{"compound": "CdInBr₃", "space_group": "Pnma", "system": "keeping the MgInBr₃ lattice", "method": "DFT (PBEsol)", "hole effective mass (harmonic mean over directions) [m0]": 0.807}
{"compound": "rhombohedral perovskite KNbO₃", "system": "+2.25% shear, axes [112̄0] and [11̄00]", "method": "HSE06 hybrid DFT", "remark": "doubtful", "hole effective mass (harmonic mean over directions) [m0]": 1.473}
{"compound": "ZnCd₇SeTe₇", "space_group": "Pmm2", "method": "DFT (PBEsol)", "hole effective mass (harmonic mean over directions) [m0]": 0.137}
{"compound": "CaGeSeO6", "space_group": "P312", "method": "TASK", "remark": "doubtful", "hole effective mass (harmonic mean over directions) [m0]": 5.727}
{"compound": "double perovskite Sr₂AlNbO₆", "system": "+2.25% biaxial strain in (111), no Poisson relaxation", "method": "DFT (PBEsol)", "remark": "doubtful: the result may have an error that comes from the set-up or the analysis", "hole effective mass (harmonic mean over directions) [m0]": 1.240}
{"compound": "C₁₂H₁₂N₂Te₂", "space_group": "P1̄", "system": "at a pressure of 4 GPa", "method": "rVV10", "hole effective mass (harmonic mean over directions) [m0]": 0.719}
{"compound": "CH₃F₂NOS", "space_group": "P1̄", "system": "at a pressure of 2 GPa", "method": "DFT-LDA", "remark": "doubtful", "hole effective mass (harmonic mean over directions) [m0]": 4.683}
{"compound": "ZnSe", "space_group": "P4₂/mnm", "system": "(100) biaxial strain, ε = +0.75%", "measured": "unstrained ZnSe (zincblende, F-43m): hole mass = 0.6 m_e (300 K)", "method": "r2SCAN meta-GGA", "hole effective mass (harmonic mean over directions) [m0]": 0.438, "total energy per atom referenced to zero strain [meV/atom]": 0.781, "half-trace of the in-plane stress tensor (compression negative) [GPa]": 0.744}